Simulation summary

TlSiP (space group R3m) / r2SCAN (remark: without LO-TO splitting) / top optical phonon: 466 cm-1